Simulation summary

compound, space group, system, method, remark, result
Sn3Se2S2O2, -, isolated sheet, HSE03, doubtful: it includes the strain energy of another functional's geometry, enthalpy of mixing from the two-dimensional end members Sn3Se4S2 and Sn3S2O4 of the same structure type 27.10 meV atom⁻¹
TlSe-type thallium indium disulfide, -, "(100) slab, 3.9 Å film", r2SCAN meta-GGA, -, mean nearest-neighbour (NN) spacing 2.679 Å; film thickness measured between the outermost atomic centers 2.308 Å; shortest interatomic distance 2.498 Å
GeCrTe3, -, "vanadium replacing Cr in a sheet, 25% V", HSE06 hybrid DFT, -, conduction band minimum below the vacuum level 4.33 eV
Li4PdCdIn2, R3m, "neutral Cd on the Li site (site 2 of 4), 32-atom cell", DFT (PBEsol), -, density of electronic states g(E) within roughly 0.4 eV on either side of the Fermi level 0.334 states/eV per atom